Simulation summary

Ru migration by the vacancy mechanism in AuAl2 (Fm-3m) (on Al's site, paired with a vacancy of Al) was studied in PBEsol on r2SCAN geometries (remark: not checked against measurements), where its Eb(solute–vacancy), with Eb > 0 for attraction equals 1.64 eV.

Within r2SCAN with HSE06 band edges, interstitial K in InAl3As4 (P-43m) (an ordered alloy) (remark: the carriers may be the host's own; a lower state may be missing; a further charge may be stable) is found to have a stable dopant charge state q (the only one) of 1 e.